Within r2SCAN, Mg3TeSe2 in Immm is found to have a density of 4.435 g/cm³, a mean distance to the nearest neighbour of 2.738 Å, a lattice constant a of 3.973 Å, a lattice constant b of 5.651 Å, a lattice constant c of 11.96 Å and a mean distance from the Te site to its 6 nearest neighbours of 2.900 Å.
Within AM05, K₂Ga₂As₃ in P2₁/c is found to have a calculated band gap of 1.16 eV.
YIn₃AlN₅ in Imm2 was studied in PBEsol, where its formation energy equals -0.51 eV/atom.
Within r2SCAN, Ti₅Al₃ in Cmmm is found to have a formation energy of -0.34 eV/atom.